{"formula": "LaCu2GaGe", "sg": "P4/nmm", "case": "(100) surface, 6.3 Å film", "xc": "HISS", "remark": "doubtful", "density of states within about 0.2 eV of the Fermi level [states/eV per atom]": 0.407}
{"formula": "SrSnS2", "sg": "P21/m", "case": "(001) surface, 11.8 Å film", "xc": "optB86b-vdW", "electron affinity [eV]": 2.34}
{"formula": "ordered Mg0.25Cd0.75Se", "sg": "P-43m", "xc": "DFT-LDA", "energy of formation [eV per atom]": -0.72}
{"formula": "InCrGaF6", "sg": "C2", "xc": "LDA+U", "largest spin moment on one atom [μB]": 3.747}
{"formula": "Ca2Au3Zn4Sn", "sg": "P-4m2", "case": "neutral calcium vacancy (V(Ca)), 30-atom cell, from the pure elements", "xc": "r2SCAN meta-GGA", "defect formation energy [eV]": 3.04}
{"formula": "Ga2CrAlO6", "sg": "R3", "xc": "SevenNet-l3i5 (machine-learned potential)", "bulk modulus [GPa]": 203}
{"formula": "MnCoNi2", "sg": "I4/mmm", "case": "(100) surface, 6.9 Å film", "xc": "HSE06 hybrid DFT", "remark": "doubtful: it includes the strain energy of another functional's geometry", "surface energy [J/m²]": 1.43}
{"formula": "SrLaGe4", "sg": "I-4m2", "case": "neutral strontium vacancy (V(Sr)), 30-atom cell", "xc": "r²SCAN+SOC", "density of states within about 0.4 eV of the Fermi level [states/eV per atom]": 0.305}
{"formula": "NbIr", "sg": "P21/m", "case": "(001) surface, 9.8 Å film", "xc": "SevenNet-l3i5 (machine-learned potential)", "remark": "doubtful", "surface energy [J/m²]": 1.89}
{"formula": "CaNiCN", "sg": "P4/nmm", "case": "(100) surface, 5.1 Å film", "xc": "r²SCAN+rVV10", "surface energy [J/m²]": 1.77}
{"formula": "Sr3ScTi2O9", "sg": "P-3m1", "case": "F substituting for O (next to 2 Ti), 1 in 18", "xc": "SCAN+rVV10", "density of states within about 0.4 eV of the Fermi level [states/eV per atom]": 0.283}
{"formula": "BaMnAs2O8", "sg": "C2/m", "case": "(100) surface, 8.1 Å film", "xc": "r²SCAN+rVV10", "remark": "not the ground state", "ionization potential [eV]": 6.99}